Simulation summary

Calculations on the gas-phase dissociative electron attachment e⁻ + AlMe3(NCMe) → AlMe3⁻ + MeCN (NCMe: acetonitrile) with B2GP-PLYP-D3(BJ)//ωB97X-D3(BJ) (remark: not checked against measurements) yield a thermodynamic threshold energy at 0 K of 0.86 eV. Calculations on gaseous LaCl3 (name: lanthanum trichloride) with ωB97X-D3(BJ) yield a zero-point energy of 0.074 eV. Calculations on MoF6 adsorbed on W(110) + (2×1)-O(3-fold hollow) at θ = 1/2 (surface cell area 1.13 nm²) with r2SCAN+rVV10 (remark: not checked against measurements; includes a rearrangement of the surface) yield a molecular adsorption energy (negative if bound) of -1.91 eV. With DFT (r2SCAN), we obtain for an added oxygen atom in amorphous Ti35Al15N50 (in one cell, at the most stable site, with nearby atoms Al 1.80, Al 1.89, Al 1.92, Ti 2.23 Å away) (remark: a learned potential made the glass) an O Bader charge of -1.66 e, an approximate partial volume of O of -4.5 Å3 and a largest shift in a host atom's position (one nitrogen atom) of 0.41 Å. Calculations on an ordered monolayer of the carboxylic acid C7H6O2 (R-COOH → RCOO* + ½ H2, R = phenyl) on unfunctionalized TiN(100) (surface density 4.48 molecules per nm², 2 in each cell) with rev-vdW-DF2 (remark: this kind of calculation missed its lab check; such changes were mostly too negative) yield a WF shift vs. uncoated substrate of -0.19 eV. Calculations on an O atom (bonded to 1 In and 2 Ga at 1.83 to 2.12 Å) in amorphous InGaZnO_x (In/Ga/Zn molar ratio 3/2/1) (quenched, defect-free, sample ID 1) with r2SCAN with semicore states (remark: such values missed their lab check; a learned potential made the glass) yield a ¹⁷O QCC (C_Q) of 3.40 MHz. With PBE0-D3(BJ), we obtain for gaseous WBr an energy of the broken-symmetry quartet relative to the sextet of 84.0 kJ/mol. With DFT (PBEsol), we obtain for the band of the bend of SiH bonded to three Si (2 modes per cell) at the reacting site after the step SiH4(g) → SiH3* + H* (at two bonded surface atoms (bare Si and bare Si)) on otherwise H-covered Si(110) (1.3 nm² cell) (remark: not checked against measurements; the product may have lower forms; rough, from few k-points) an infrared band strength per cell, summed over the two in-plane axes of 530 km/mol. With rev-vdW-DF2, we obtain for the band of the antisymmetric deformation of CH3 bonded to Si (6 modes per cell) at the reacting site after the step O-H* + SiMe3(NMe2) → O-SiMe3* + HNMe2 on dried amorphous SiO2, with strained, exposed Si and 1.4 free OH per nm² (1.5 nm² cell) (remark: such values missed their lab check in r2SCAN+rVV10; one small patch, and a learned potential made the glass; the product may have lower forms) an intensity-weighted band center in the harmonic approximation of 1408 cm-1. With rev-vdW-DF2, we obtain for a 5-layer stack of BN in Ab Ca Ac Ba Ab stacking (registry given bottom first, anions in caps) (remark: not checked against measurements) a valence band edge Ev relative to the vacuum above the top surface of -6.040 eV and a conduction band edge with respect to the vacuum level above the slab of -1.931 eV. With r2SCAN-D4 on a saddle from the learned potential OrbMol-v2, we obtain for the gas-phase protolysis Ru(C2H5)Cp(CO)2 + HCl → RuCpCl(CO)2 + C2H6 (remark: not checked against measurements; DFT didn't confirm this saddle) a transition-state energy without ZPE or thermal corrections vs. the free reactants (singlet route, step 2 of 2) of 60.8 kJ mol⁻¹. Calculations on an O atom (bonded to 4 Zn; 3.39 Å from the defect) at an O vacancy (charge +2; the missing O was bonded to 2 In and 1 Zn; nearest metals In at 2.3 Å, Zn at 2.3 Å, In at 2.7 Å, Zn at 2.8 Å and Zn at 2.9 Å) in amorphous In-Zn-O with In:Zn = 1:3 with DFT (r2SCAN) (remark: such values missed their lab check; a learned potential made the glass; the sign means little, as η is near 1) yield a ¹⁷O QCC (C_Q) of -2.13 MHz and an asymmetry parameter η of the electric field gradient tensor of 0.98. With HISS, we obtain for C in an interstitial position in beta-gallia (μ_tot(q = 0) = 0 μB, μ_tot(q = -1) = 1 μB, q = 0 in a metastable atomic configuration) a ΔQ (0/-1) of 7.69 amu^½ Å and a largest atomic displacement between the 0 and -1 charge states of 1.34 Å. With DFT (r2SCAN), we obtain for N on O's site in amorphous InGaZnO4 of low density (5.24 g/cm³) (at an O site originally bonded to Ga at 1.86 Å, Ga at 1.88 Å, Zn at 2.04 Å, Fermi level at the conduction band minimum, against ½N2 and ½O2) (remark: a learned potential made the glass; not checked against measurements, and a related check on crystals missed; one site in one model) a defect formation energy, q = +1 of 5.43 eV and a defect formation energy, q = -1 of 3.91 eV. With PBE0-D3(BJ)//ωB97X-D3(BJ), we obtain for the gas-phase dissociative ionization e⁻ + Ni(CO)3(SMe2) → Ni(CO)2(SMe2)⁺ + CO + 2 e⁻ (remark: not checked against measurements; the double hybrid and the other functionals disagree) a thermodynamic threshold energy at 0 K of 7.86 eV. With r2SCAN on r2SCAN+rVV10 geometries, we obtain for a vacuum-separated ZrO2 (111) slab containing 3 cation layers and constructed from the monoclinic structure (space group P21/c) (after adsorption of 4 H2O per 49 Å² on each of the two surfaces) (remark: the same calculation in r2SCAN+rVV10 missed its lab check) a surface energy per unit area (mean of both faces, relative to the crystal and free H2O at 0 K) of -0.20 J m⁻² and a [E(slab + n H2O) − E(bare slab) − n E(H2O)]/n of -1.174 eV. With r2SCAN+rVV10, we obtain for adsorbed atomic nitrogen on (0001)-oriented Ru bearing a complete hydrogen adlayer in fcc hollows (0.99 adsorbates per nm²) (remark: at best metastable, as a reacted form is lower in r2SCAN+rVV10; a bond of the surface opens) an E_def(surface) of 1.10 eV, an interaction energy of the deformed adsorbate and surface of -5.16 eV, a nonlocal dispersion contribution to the adsorption energy of -0.11 eV, a ΔZPVE upon adsorption of 0.09 eV and a highest harmonic wavenumber of the adsorbate of 579 cm-1. With TASK, we obtain for defect complex of an oxygen vacancy and an added hydrogen atom near the a-SiO2/a-InGaZnO4 heterointerface (model 2) (distance from interface 1 into the amorphous InGaZnO4: 2.3 Å) (remark: one site in one model; one charge is only metastable; the glass itself may hold the carrier; the passivant doesn't stay bonded at the defect; a nearby site is lower; a lower state of another sort isn't counted; includes a wider rearrangement of the stack; an unsure charge correction; the same calculation in HSE06 missed its lab check) a (+3/+1) charge transition level above the a-InGaZnO4 VBM of 2.51 eV. Calculations on the reaction Si-CH3 + HBr → Si-Br + CH4 of one molecule with one Si-CH3 bond in amorphous SiCN:H with a hydrogen content of 39 at.% (simulation cell Si36N22C28H54) (one representative site, d(Si–C) = 1.86 Å, attacked Si bound to 2 N + 2 C, leaving C to 3 H + 1 Si, ∠Si–C–X = 110°, 111°, 112°) with r2SCAN+rVV10 (remark: barely checked against measurements; the glass is a bond-switching model; probably about 0.2 eV too low, to judge by coupled cluster on molecules) yield a transition-state energy relative to the gas-phase molecule and pristine glass of 1.05 eV and an activation energy Ea from the lowest-energy pre-reaction state at the bond of 1.32 eV. With B2GP-PLYP-D3(BJ)//ωB97X-D3(BJ), we obtain for the gas-phase ion-pair formation e⁻ + GeH3(tBu) → GeH3⁻ + tBu⁺ + e⁻ (remark: not checked against measurements) a thermodynamic threshold energy at 0 K of 8.17 eV. Calculations on a Ga atom (bonded to 4 O; 3.16 Å from the defect) at interstitial H (charge +1; as a hydroxyl; nearest metals Zn at 2.4 Å, In at 2.5 Å, In at 2.7 Å, Ga at 3.0 Å and In at 3.0 Å) in amorphous InGaZnO_x (In/Ga/Zn molar ratio 3/1/2) with LAK on r2SCAN geometries (remark: such values missed their lab check; a learned potential made the glass) yield a C_Q (e²qQ/h) of ⁷¹Ga of -16.1 MHz. Calculations on an added hydrogen atom in amorphous Ta2N (single supercell, lowest-energy position, d(Ta) = 1.98, 2.00, 2.00 Å) with DFT (r2SCAN) (remark: a learned potential made the glass) yield a vibrational frequency ν_min of H (lowest of 3 modes, fixed host) of 965 cm-1, a ν2 of H (fixed host, ν1 ≤ ν2 ≤ ν3) of 1203 cm-1 and a frequency of the highest of three localized H vibrations with the host held fixed of 1226 cm-1. Calculations on the gas-phase dissociative electron attachment e⁻ + RuF(CO)2 → Ru(CO)2⁻ + F with PBE0-D3(BJ)//ωB97X-D3(BJ) (remark: not checked against measurements) yield a thermodynamic threshold energy at 0 K of 3.41 eV. With HSE06 (partly with r2SCAN force constants) + T-matrix and Boltzmann transport, we obtain for Na on Al's site in wurtzite AlN (space group P63mc) (charge -2, no free-carrier scattering, 1e20 defects/cm³, averaged over directions) (remark: the same calculation in r2SCAN missed its lab check on dopants that give free carriers; the defect's scattering is probably a little low) a 300 K lattice thermal conductivity with phonon MFPs boundary-limited to 20 nm of 27.9 W m⁻¹ K⁻¹, a 300 K lattice thermal conductivity with phonon MFPs boundary-limited to 100 nm of 57.8 W m⁻¹ K⁻¹ and a 300 K lattice thermal conductivity with phonon MFPs boundary-limited to 1000 nm of 104 W m⁻¹ K⁻¹. With DFT (r2SCAN), we obtain for monoclinic (P21/c) ZrO2 with La on 6.25% and Y on 6.25% of cation sites and compensating vacancies on 3.12% of O sites (no applied stress, one SQS realization with cell contents Zr28La2Y2O62) (remark: not checked against measurements) a direction-averaged optical permittivity of 4.73. With transition-state theory on r2SCAN+rVV10, we obtain for one He atom in vitreous TiO2 (at one supercell's bottleneck, ringed by 5 Ti and 5 O atoms and centred 1.63 Å from the nearest atom of the empty host, with a closest He–O contact of 2.17 Å) (remark: not checked against measurements; a learned potential made the glass; bonds of the glass change; uncertain by an order of magnitude or more; a real film may be far more permeable) a log_10 of the 25 °C dilute-gas permeability through that cell, expressed in mol s⁻¹ m⁻¹ Pa⁻¹ of -29.7, a log_10 of the 200 °C dilute-gas permeability through that cell, expressed in mol s⁻¹ m⁻¹ Pa⁻¹ of -23.6 and a log_10 of the 400 °C dilute-gas permeability through that cell, expressed in mol s⁻¹ m⁻¹ Pa⁻¹ of -20.6. With DFT (LDA), we obtain for Al0.75Sc0.25N (zinc blende, compensating vacancies: 4.17% of cation sites, 4.17% of N sites) (no applied stress, one SQS realization with cell contents Al34Sc12N46) (remark: not checked against measurements) a relative energy with respect to the wurtzite phase of 110.8 meV per formula unit. With HSE06 on r2SCAN geometries, we obtain for an O atom (bonded to 2 Ga and 1 Zn; 3.71 Å from the defect) at an O vacancy (charge +2; the missing O was bonded to 2 In, 1 Ga and 1 Zn; nearest metals In at 1.9 Å, Zn at 2.0 Å, Ga at 2.4 Å, In at 2.6 Å and Zn at 3.2 Å) in amorphous InGaZnO_x (In/Ga/Zn molar ratio 1/1/4) (remark: such values missed their lab check; a learned potential made the glass) a ¹⁷O QCC (C_Q) of 5.14 MHz. Calculations on the gas-phase reaction SiCl3(CH2CH2CH3) + cyclo[OSiH2OSiH2OSiH2] → SiCl2(CH2CH2CH3)(OSiH2OSiH2OSiH2Cl) (second reactant: a molecular model of a siloxane ring of three Si; surface modeled: silica) with transition-state theory with Eckart tunneling on PW6B95-D3(BJ)//ωB97X-D3(BJ) (remark: not checked against measurements; part of the path wasn't followed, so the barrier may be higher) yield a log₁₀ of the second-order rate constant (cm³ molecule⁻¹ s⁻¹) in the infinite-pressure limit at 100 °C of -31.4, a log₁₀ of the second-order rate constant (cm³ molecule⁻¹ s⁻¹) in the infinite-pressure limit at 200 °C of -28.1, a log₁₀ of the second-order rate constant (cm³ molecule⁻¹ s⁻¹) in the infinite-pressure limit at 300 °C of -25.8 and a log₁₀ of the second-order rate constant (cm³ molecule⁻¹ s⁻¹) in the infinite-pressure limit at 400 °C of -24.2. With DFT (r2SCAN), we obtain for ZrGa2-type TiAl2 (in the setting with a < b) (remark: not checked against measurements) an open-sheet share of the Fermi surface area of 89 %, a closed hole pocket share of the Fermi surface area of 8 % and a relative Fermi surface area of closed electron-like pockets of 3 %. With ωB97X-D3(BJ), we obtain for gaseous PO(OMe) (name: methoxooxophosphorus) a smallest phosphorus–oxygen internuclear separation (central atom to ligand) of 1.468 Å, a longest center-to-ligand P–O distance of 1.598 Å and an angle between two P–O bonds of 112 deg. Calculations on polar orthorhombic (Pca21) Hf0.5Zr0.5O2 with Si on 6.25% of the cation sites (stress-free, one quasi-random Hf15Zr15Si2O64 cell) with r2SCAN+rVV10 yield a mean strain-clamped static permittivity, electronic plus ionic of 25.0, a static dielectric tensor component ε11 at fixed strain, with 1 along the long axis a of 18.9, a constant-strain static dielectric constant, b-axis component of 27.3 and an ε33^S (static, polar axis c) of 28.9.